DFT results

KAgOsCl6 in P312, No. 149, Se dopant on a Cl site, 1 in 18 by r2SCAN+rVV10 → total spin moment m_s of the cell 5 μ_B, largest single-site spin moment (m_max) 1.461 μ_B
KTl in Cmce, No. 64, neutral K-site vacancy (next to 6 K and 4 Tl), 24-atom cell by r2SCAN+D3(BJ) → total spin moment m_s of the cell 1 μ_B, largest single-site spin moment (m_max) 0.050 μ_B